First-principles data

When CaMgSe2 (space group P-4m2) is calculated with DFT-r2SCAN, the highest phonon frequency at q = 0 for the cell used in the calculation is 281.6 cm-1 and the E_mix (ref. MgSe and CaSe, both F4̄3m) is 34.93 meV atom⁻¹.
We ran SevenNet-0 (machine-learned potential) on BeCdGe₂Bi₄ (space group I4̄) (remark: without LO-TO splitting) and found that its highest phonon wavenumber at q = 0 (without LO–TO splitting) is 284 cm-1.
We ran DFT-r2SCAN on TaAu (space group Cmme) (at 20 GPa) (remark: without LO-TO splitting) and found that its highest phonon wavenumber at q = 0 (without LO–TO splitting) is 216 cm-1.
When LiZn₂AlS₄ (space group I4̄2m) is calculated with DFT-r2SCAN, the m_e* is 0.26 m₀.
We ran DFT-r2SCAN on ScAlN₂ (space group P3m1) (-0.75% axial strain in the [112̄0] direction) and found that its lowest Γ-point phonon frequency excluding acoustic modes (imaginary reported as negative) is 207.4 cm-1, its average κ_L at 300 K is 71.97 W/(m·K), its basal-plane (⊥ c) lattice thermal conductivity at T = 300 K is 79.34 W/(m·K), its κ_ph ∥ c at 300 K is 57.25 W/(m·K) and its average κ_L at 300 K (isotopically pure) is 72.01 W/(m·K).
We ran AM05 on Ru3CuAl2 (space group P3m1) (on the lattice of Ag3CuAl2) and found that its computed band-gap energy is 0.00 eV.
When RbAcTe₂ (space group P6₃/mmc) is calculated with DD-PBE0, the computed band-gap energy is 3.02 eV.
We ran DFT-r2SCAN on Mg₃Cu₄Al (space group P4/mmm) and found that its phonon-induced electrical resistivity parallel to the basal plane at 300 K is 5.524 μΩ·cm, its c-axis electron-phonon resistivity at 300 K is 6.400 μΩ·cm, its electron-phonon coupling parameter is 0.289 and its conduction-electron mean free path at 300 K is 18.50 nm.
When AgAuAl₂O₄ (space group P6̄m2) (P = 2.5 GPa) is calculated with DFT-PBEsol, the lowest Γ-point phonon frequency excluding acoustic modes (imaginary reported as negative) is 59.07 cm-1, the average κ_L at 300 K is 40.99 W/(m·K), the basal-plane (⊥ c) lattice thermal conductivity at T = 300 K is 47.89 W/(m·K), the κ_ph ∥ c at 300 K is 27.19 W/(m·K) and the average κ_L at 300 K (isotopically pure) is 41.27 W/(m·K).
When manganese germanium nitride (space group P6₃/mmc) (fixed CoGeN₂ cell) is calculated with PET-OMat-S (machine-learned potential) (remark: without LO-TO splitting), the highest phonon wavenumber at q = 0 (without LO–TO splitting) is 751 cm-1.
We ran MACE-MPA-0 (machine-learned potential) on NaLiBe2P2 (space group P-3m1) and found that its mean atomic volume is 15.6 Å³/atom.
When Mg₂HgZnTe₄ (space group Pmm2) is calculated with DFT-PBEsol (remark: without LO-TO splitting), the highest phonon wavenumber at q = 0 (without LO–TO splitting) is 261 cm-1.
When InGaS₃ (space group P6₃/mmc) is calculated with DFT-PBEsol, the B_0 is 80 GPa.
We ran PET-OMat-S (machine-learned potential) on HfSnS₄ (space group I4̄) and found that its B_0 is 10 GPa.
When HfZr₂MoN₄ (space group P3m1) is calculated with rev-vdW-DF2, the electronic density of states near the Fermi level (within about 0.2 eV) is 0.566 states/eV per atom.
When NaBaZr₂O₆ (space group P4/mmm) is calculated with BEEF-vdW, the mean atomic volume is 14.9 Å³/atom.
When Na2CaHfTe4 (space group P2/m) (-2.4% biaxial strain in the (001) plane) is calculated with DFT-r2SCAN, the mean atomic volume is 29.7 Å³/atom.
We ran DFT-r2SCAN on Ge2Si2C (space group R3m) (+2.4% biaxial strain in the (0001) plane, other dimensions held) and found that its mean NN distance is 2.162 angstrom, its min. Si–1NN distance is 1.881 angstrom and its largest Si–ligand distance in the first coordination shell is 2.401 angstrom.
We ran DFT-HSE06 on CrB-type YGe and found that its mean atomic volume is 22.6 Å³/atom.
We ran DFT-r2SCAN on LaTi₂Zn₄ (space group I4/mmm) and found that its bulk resistivity at room temperature is 26.4 μΩ·cm.
We ran PET-OMAD-S+D3(BJ) (machine-learned potential) on SrGaH₅ (space group F4̄3m) (fixed BaGaH₅ cell) (remark: without LO-TO splitting) and found that its highest phonon wavenumber at q = 0 (without LO–TO splitting) is 1775 cm-1.
When NaLiSrSiO₄ (space group I4̄) ((001) plane strained biaxially by -3%, remaining dimensions unchanged) is calculated with B1WC, the computed min. direct gap is 6.916 eV.
We ran DFT-HSE06 on TlRbBi₂S₄ (space group C2) and found that its computed min. direct gap is 1.738 eV.
When BiSbS₃ (space group Pmn2₁) (fixed BiSbSe₃ cell) is calculated with r2SCAN+D3(BJ), the mean NN distance is 2.556 angstrom and the average first-shell bond length around the S site is 2.684 angstrom.